First-principles data

| Crystal | Space group | Method | Number of electrons in occupied 5p states per In atom | DOS-weighted average of E − EF over occupied In 5p states [eV] |
|---|---|---|---|---|
| BaAg2In4 | Cmmm | r²SCAN | 2.0 | -3.18 |